Simulation summary

orthorhombic RhAlCu2 [Pmm2, orthorhombic] was studied in r2SCAN, where its lattice constant a equals 2.730 Å, its unit-cell parameter b equals 8.216 Å, its lattice parameter c equals 4.578 Å, its volumetric mass density equals 8.311 g/cm3, its mean NN distance equals 2.521 Å and its shortest bond length from Rh to its first coordination sphere equals 2.540 Å.